Computed values

| Formula | Symmetry | Case | Functional | Remark | Result |
|---|---|---|---|---|---|
| monoclinic HfO2 | P21/c | F on O's site next to Si on Hf's site, in its lowest form at each charge | HSE06 | not checked against measurements | charge-state +1 relaxation volume, Fermi level pinned to the valence band edge -2.7 Å³; V_rel (q = +1, EF = CBM) -2.6 Å³; formation energy shift per percent of tensile biaxial (001) strain, q = +1, at EF = EV 194 meV/%; dE_f/dε (uniaxial stress ∥ [100], tensile ε > 0, q = +1, EF = E_VBM) 68 meV/% |
| 4H-SiC | - | sulfur atom occupying a carbon lattice site, in its lowest form at each charge | DD-r²SCAN | not checked against measurements | charge-state +2 relaxation volume, Fermi level pinned to the valence band edge 9.6 Å³; V_rel (q = +2, EF = CBM) 10.5 Å³; formation energy shift per percent of tensile biaxial (001) strain, q = +2, at EF = EV -326 meV/%; dE_f/dε (uniaxial stress ∥ [100], tensile ε > 0, q = +2, EF = E_VBM) -130 meV/% |
| diamond cubic Si | - | interstitial arsenic atom, in its lowest form at each charge | r2SCAN | - | Ω_rel at q = 0 19.7 Å³; minimum dE_f/dε over defect orientations for biaxial tensile strain in the (001) plane, charge state 0 -151 meV/%; biaxial strain coefficient of the defect formation energy ((001) plane, tensile positive), highest value over all orientations, charge state 0 -150 meV/%; rate of change of the formation energy with uniaxial-stress tensile strain along [110], q = 0, lowest value over orientations -159 meV/%; strain sensitivity of the defect formation energy under [110] uniaxial tensile stress, signed maximum over orientations (q = 0) 17 meV/% |